Calculated properties

| Compound | Case | Method | Remark | Result |
|---|---|---|---|---|
| clean Pt(111) | ordered monolayer of the amine C10H6F17N (R-NH2 → RNH2*, R = 1H,1H,2H,2H-perfluorodecyl) | optB88-vdW on rev-vdW-DF2 geometries | not checked against measurements; a small difference, which magnifies errors | differential reaction energy per molecule from 2.50 to 3.00 molecules/nm² (negative = favorable) -1.8 eV; differential reaction energy per molecule from 3.00 to 3.75 molecules/nm² (negative = favorable) -1.8 eV |
| bare β-Ga2O3(010) | ordered monolayer of the thiol C10H5F17S (R-SH → RS* + H*, R = 1H,1H,2H,2H-perfluorodecyl, H* on a surface anion) | BEEF-vdW on rev-vdW-DF2 geometries | not checked against measurements; the uncoated surface has a lower, rebuilt form; a small difference, which magnifies errors | differential reaction energy per molecule from 1.46 to 2.91 molecules/nm² (negative = favorable) -2.5 eV |
| bare tetragonal SrTiO3(001), TiO2-ended | ordered monolayer of the phosphonic acid C8H19O3P (R-PO(OH)2 → RPO3H* + H*, R = octyl, H* on a surface anion) | optB88-vdW on rev-vdW-DF2 geometries | not checked against measurements; a small difference, which magnifies errors | differential reaction energy per molecule from 2.20 to 3.30 molecules/nm² (negative = favorable) -4.6 eV |
| unpassivated (10-10) face of wurtzite ZnO | ordered monolayer of the sulfonic acid C6H6O3S (R-SO3H → RSO3* + H*, R = phenyl, H* on a surface anion) | optB88-vdW on rev-vdW-DF2 geometries | not checked against measurements; a small difference, which magnifies errors | differential reaction energy per molecule from 2.39 to 2.98 molecules/nm² (negative = favorable) -3.1 eV; differential reaction energy per molecule from 2.98 to 3.98 molecules/nm² (negative = favorable) -2.4 eV |
| (001) face of bare monoclinic ZrO2 | ordered monolayer of the sulfonic acid C10H5F17O3S (R-SO3H → RSO3* + H*, R = 1H,1H,2H,2H-perfluorodecyl, H* on a surface anion) | rev-vdW-DF2 | not checked against measurements; the surface may rebuild to a lower form; a small difference, which magnifies errors; at one density or more, includes a rearrangement of the surface | differential reaction energy per molecule from 1.86 to 2.48 molecules/nm² (negative = favorable) -3.2 eV; differential reaction energy per molecule from 2.48 to 3.73 molecules/nm² (negative = favorable) -3.3 eV |
| pristine α-Al2O3(0001) | ordered monolayer of the carboxylic acid C7H5F9O2 (R-COOH → RCOO* + H*, R = 1H,1H,2H,2H-perfluorohexyl, H* on a surface anion) | BEEF-vdW on rev-vdW-DF2 geometries | not checked against measurements; a small difference, which magnifies errors; at one density or more, includes a rearrangement of the surface; at one density or more, a surface atom has sunk, which raises the work function, and another form may be as low | differential reaction energy per molecule from 2.04 to 2.56 molecules/nm² (negative = favorable) -2.3 eV |
| clean rutile TiO2(110) | ordered monolayer of the sulfonic acid C6H6O3S (R-SO3H → RSO3* + H*, R = phenyl, H* on a surface anion) | optB88-vdW on rev-vdW-DF2 geometries | not checked against measurements; sensitive to the slab's thickness; a small difference, which magnifies errors; at one density or more, not every molecule is bonded to the surface; at one density or more, protons moved, so the layer isn't quite the equation's product | differential reaction energy per molecule from 3.49 to 5.23 molecules/nm² (negative = favorable) -1.0 eV |
| clean Ir(111) | ordered monolayer of the carboxylic acid C5H10O2 (R-COOH → RCOO* + ½ H2, R = butyl) | rev-vdW-DF2 | not checked against measurements; a thicker slab probably binds a little more strongly; a small difference, which magnifies errors | differential reaction energy per molecule from 3.93 to 4.49 molecules/nm² (negative = favorable) -1.0 eV; differential reaction energy per molecule from 4.49 to 5.24 molecules/nm² (negative = favorable) -0.9 eV |
| bare θ-TaN(0001), ending in Ta | ordered monolayer of the carboxylic acid C13H26O2 (R-COOH → RCOO* + ½ H2, R = dodecyl) | BEEF-vdW on rev-vdW-DF2 geometries | not checked against measurements; the uncoated surface has a lower, rebuilt form; a small difference, which magnifies errors; at one density or more, a carboxylate has bent over, and binds through its carbon too | differential reaction energy per molecule from 3.84 to 4.48 molecules/nm² (negative = favorable) -2.1 eV; differential reaction energy per molecule from 4.48 to 5.38 molecules/nm² (negative = favorable) -0.8 eV |
| bare RuAl(110) | ordered monolayer of the carboxylic acid C13H26O2 (R-COOH → RCOO* + ½ H2, R = dodecyl) | rev-vdW-DF2 | not checked against measurements; r2SCAN+rVV10's magnetism here may be an artefact; a small difference, which magnifies errors | differential reaction energy per molecule from 3.19 to 3.99 molecules/nm² (negative = favorable) -2.5 eV; differential reaction energy per molecule from 3.99 to 5.32 molecules/nm² (negative = favorable) -2.4 eV |
| pristine (10-10) face of AlN | ordered monolayer of the carboxylic acid C7HF5O2 (R-COOH → RCOO* + H*, R = pentafluorophenyl, H* on a surface anion) | BEEF-vdW on rev-vdW-DF2 geometries | not checked against measurements; a small difference, which magnifies errors | differential reaction energy per molecule from 2.59 to 3.24 molecules/nm² (negative = favorable) -5.3 eV; differential reaction energy per molecule from 3.24 to 4.32 molecules/nm² (negative = favorable) -2.3 eV |